First-principles data

| crystal | symmetry | system | lab value | method | remark | result |
|---|---|---|---|---|---|---|
| Nb4Ir4Ga2BiSb | I-4 | +6.75% shear strain between [110] and [001] | - | r2SCAN meta-GGA | - | strain energy 22.11 meV/atom; tangential stress 5.419 GPa |
| Co₂MgPb | P4/mmm, tetragonal | in the unit cell of MgCo₂Sn | - | MACE-MPA-0 (machine-learned potential) | - | G_Hill 67.18 GPa; E_Hill 177.1 GPa; elastic constant C11 261.8 GPa; elastic constant C12 74.88 GPa; elastic constant C13 140.0 GPa; elastic constant C33 229.6 GPa |
| LaAlTa2O8 | P2 | - | - | PBE0 | - | photon energy at which the absorption coefficient reaches 10 μm⁻¹ 6.404 eV; reflectance at 589 nm 12.45 %; index of refraction at 589 nm 2.090; k at 589 nm 0.000; index of refraction at 193 nm 2.900; k at 193 nm 0.158 |
| AgI₆Na | P1̄, triclinic | - | - | DFT (PBEsol) | - | heat of formation -0.56 eV atom⁻¹ |
| Au₂CuSn₄ | C2/m, monoclinic | pressure: 1.5 GPa | - | DFT (PBEsol) | - | average DOS within approximately ±0.2 eV of the Fermi level 0.323 states/eV per atom |
| CoPd₂PtTe₆ | R3̄, rhombohedral | - | - | PBEsol+DMFT | - | largest long-lived d-shell local moment in the paramagnetic state 0.196 Bohr magnetons; largest instantaneous d-shell magnetic moment 1.370 Bohr magnetons; m*/m_band 1.121 |
| Cd₂Hg₂SeTe₃ | P3m1, trigonal | - | - | Stillinger-Weber (force field) | - | bulk modulus B0 45 GPa |
| Bi₂Ge₃Se₆ | R3m, rhombohedral | pressure: 1 GPa | - | rev-vdW-DF2 | - | volume per atom 25.1 Å^3/atom |
| pyrite-type GeN₂ | - | -3% uniaxial deformation along [111] | - | DFT-LDA | - | electron effective mass 0.47 m_e |
| IrPt₂Sc₄Zn | R3̄m, rhombohedral | - | - | HSE06 hybrid DFT | - | heat of formation -1.12 eV atom⁻¹ |
| CuPdTi₄ | I422, tetragonal | - | - | r2SCAN meta-GGA | - | heat of formation -0.16 eV atom⁻¹ |
| Sc4BiSe3 | Pmmm | +1.2% uniaxial strain along [010] | - | DFT (PBEsol) | - | average DOS within approximately ±0.2 eV of the Fermi level 0.550 states/eV per atom; strain energy 1.565 meV/atom; uniaxial tensile stress (negative in compression) 2.071 GPa |
| zinc-blende GaN | - | -1.6% uniaxial deformation along [110] | - | Stillinger-Weber (force field) | - | strain energy 2.593 meV/atom; uniaxial tensile stress (negative in compression) -4.576 GPa |
| PbB2HfO6 | R-3 | - | - | DFT-LDA | - | volume per atom 11.7 Å^3/atom |
| Mn₃Si | Pm3̄n, cubic | pressure: 4 GPa | Mn3Si (DO3, Fm-3m) at ambient pressure: ordered moment 0.19 μB (for Mn, A,C site) | DFT (PBEsol) | - | average DOS within approximately ±0.2 eV of the Fermi level 1.388 states/eV per atom; spin polarization around the Fermi energy 33.70 %; max. atomic spin moment ms 0.505 Bohr magnetons |
| CoFe7 | Fm-3m | on the lattice of CoCu7 | - | MS1 | doubtful: the cells may be in different spin or electronic states, so their differences needn't come from the stated change | magnetic moment 2.54 Bohr magnetons per atom |